At the r2SCAN level, IIn4O4P in C2/m (remark: doubtful: the average over energy may be far from the value at the Fermi level itself, and can even change the other way) shows an electronic density of states near the Fermi level (within about 0.2 eV) of 0.258 states/eV per atom.
At the PBEsol level, IrNi7Si8 in Cm (+3% biaxial strain in the (001) plane) shows an electronic density of states near the Fermi level (within about 0.4 eV) of 0.273 states/eV per atom, an E(ε) − E(0) of 19.52 meV atom⁻¹ and a mean in-plane stress σ_∥ (positive = tensile) of 7.995 GPa.
At the PBE level, Sr2TiRuO6 in P4/mmm (+3% uniaxial strain along [100], other dimensions held) shows a mean NN distance of 2.136 Å, a distance from oxygen to the closest atom in its first coordination shell of 1.945 Å and a longest O bond length in the first coordination shell of 2.034 Å.
According to LDA, a two-dimensional structure of PTe2V2 has an electronic density of states near the Fermi level (within about 0.2 eV) of 0.658 states/eV per atom.
At the MACE-MPA-0 (machine-learned potential) level, Al2GaLuO6 in R3 shows an elastic stiffness c44 of 87.54 GPa, a polycrystalline Poisson's ratio ν (Hill average) of 0.294, an aggregate compressional wave velocity V_P of 6.944 km/s, an aggregate shear-wave velocity V_S of 3.751 km/s and a Debye characteristic temperature from elastic data of 575.9 K.
According to EAM (force field), Ag2CuMo2 in I4mm (remark: doubtful: it relaxed to a cell whose proportions differ from the given one's by over 8%) has an elastic stiffness c44 of 60.18 GPa.
At the LDA level, CoGeNiSi in Pm (+2% biaxial strain in the (001) plane) shows a longest Ni bond length in the first coordination shell of 2.842 Å and a strain along the (001) plane normal of -1.991 %.
According to LDA, NbS8Ti2V in Pmmm (+4.5% shear strain between [010] and [100]) has an electronic density of states near the Fermi level (within about 0.4 eV) of 0.521 states/eV per atom and a maximum spin magnetic moment on a single atom of 0.000 μ_B.
At the GFN1-xTB (tight binding) level, GeSi3 in Pmn21 (+3% biaxial strain in the (010) plane) shows a calculated minimum direct band gap of 0.296 eV.
According to r2SCAN, antimony in P4/mmm has an electronic density of states near the Fermi level (within about 0.4 eV) of 0.494 states/eV per atom and a relative energy E_rel (reference: I41/amd structure) of -108.9 meV atom⁻¹.
According to SevenNet-0 (machine-learned potential), AuNiSe2 in Amm2 (at 3 GPa) has a V/N of 21 Å^3/atom.
At the PBEsol level, Hf2O8TiZr in Cmmm (+1.2% biaxial strain in the (010) plane) shows a lowest zone-centre optic mode frequency (negative when imaginary) of 41.59 cm⁻¹, an average high-frequency dielectric constant of 5.546 and a long-wavelength index of refraction (isotropic average) of 2.355.
According to PBE+SOC, Si5Ta2Ti2Zr in R3m has an electronic density of states near the Fermi level (within about 0.2 eV) of 0.580 states/eV per atom.
According to LDA, GaAlNAs in Pmm2 (+3.6% shear strain between [001] and [100]) has an electronic density of states near the Fermi level (within about 0.2 eV) of 0.149 states/eV per atom, an E(ε) − E(0) of 4.871 meV atom⁻¹ and a shearing stress (τ) of 2.761 GPa.
According to MACE-MPA-0 (machine-learned potential), HfZr2Ta5Si4 in Cmm2 has a Hill shear modulus of 94.27 GPa, a Hill-averaged Young's modulus of 241.7 GPa, a polycrystalline Poisson's ratio ν (Hill average) of 0.282, an aggregate compressional wave velocity V_P of 5.290 km/s, an aggregate shear-wave velocity V_S of 2.916 km/s and a Debye characteristic temperature from elastic data of 374.8 K.
According to HSE06, Al5BN8Y2 in P3m1 (at 9 GPa) has a calculated minimum direct band gap of 3.510 eV.
At the r2SCAN+rVV10 level, PtSe2Te2Ti in P-3m1 (at 3 GPa) shows an electronic density of states near the Fermi level (within about 0.2 eV) of 0.473 states/eV per atom, a spin polarization P close to the Fermi level of 60.55 % and a maximum spin magnetic moment on a single atom of 0.350 μ_B.
At the r2SCAN level, Mg3Se2Te in P63mc shows an enthalpy of formation of -1.3 eV per atom.
At the PBE+U level, LiO15Sr5V4 in R-3m shows a magnetization M of 0.0 μB/atom.
According to r2SCAN, S2SeSn4Te in I-4m2 (on the lattice of Ge4S2SeTe) has a mean NN distance of 2.717 Å and a Sn-site bond length averaged over the 6 nearest neighbours of 2.809 Å.
At the PBEsol level, a two-dimensional structure of platinum diselenide shows a CBM depth below vacuum of 4.3 eV.
At the r2SCAN level, AlBi2Ga2N5 in I-4m2 shows a calculated bandgap energy of 0.0 eV.
According to MACE-MPA-0 (machine-learned potential), PbAsO3 in Fm-3m has a lowest zone-centre optic mode frequency (negative when imaginary) of -167.4 cm⁻¹.
At the PBEsol level, Au2PPbSb in Amm2 shows a density of 9.938 g/cc, a mean NN distance of 2.486 Å, a unit-cell edge length a of 11.93 Å, a b-axis length of 3.519 Å, a length of lattice vector c of 12.00 Å and an average distance from the Pb site to the atoms in its nearest-neighbour shell of 3.166 Å.
At the r2SCAN level, MoNbW2 in Pmmm shows an electronic density of states near the Fermi level (within about 0.2 eV) of 0.390 states/eV per atom and a Fermi-surface average of v_F of 7.918 10⁵ m/s.
According to r2SCAN, B3 aluminum arsenide (-1.5% biaxial strain in the (001) plane) has an E(ε) − E(0) of 3.946 meV atom⁻¹ and a mean in-plane stress σ_∥ (positive = tensile) of -1.878 GPa.
According to PBE, vanadium nitride in P63/mmc (-0.5% biaxial strain in the (0001) plane) has an electronic density of states near the Fermi level (within about 0.2 eV) of 0.372 states/eV per atom, a Fermi-surface average of v_F of 2.704 10⁵ m/s, an E(ε) − E(0) of 0.788 meV atom⁻¹ and a mean in-plane stress σ_∥ (positive = tensile) of -3.627 GPa.
At the GFN1-xTB (tight binding) level, Al2GaIn4P7 in R3m (-1% uniaxial strain along [0001]) shows an E(ε) − E(0) of 0.703 meV atom⁻¹ and a uniaxial stress σ (positive in tension) of -0.994 GPa.
According to r2SCAN, Ba3SrZr2O8 in Amm2 (+3% uniaxial strain along [001]) (remark: doubtful) has a directional harmonic mean hole mass ⟨1/m_h*⟩⁻¹ of 1.617 m_0 and an E(ε) − E(0) of 6.952 meV atom⁻¹.
At the LAK level, Pb3Zr2O7 in I4/mmm (remark: doubtful: it includes the strain energy of another functional's geometry) shows an enthalpy of formation of -2.5 eV per atom.
At the optB86b-vdW level, alpha-iron shows an electronic density of states near the Fermi level (within about 0.2 eV) of 0.976 states/eV per atom, a Fermi-surface average of v_F of 4.052 10⁵ m/s, a spin polarization P close to the Fermi level of 44.90 %, a Hill shear modulus of 96.19 GPa, a Hill-averaged Young's modulus of 250.8 GPa and an elastic stiffness c11 of 309.5 GPa. When it is measured, the shear modulus is 82 GPa (polycrystal, electrolytic), the Young's modulus is 210 GPa (99% Fe) and the C11 is 234 GPa (bcc, single crystal, 298 K).
At the LDA level, PZT 50/50 in P4mm shows a V/N of 13 Å^3/atom.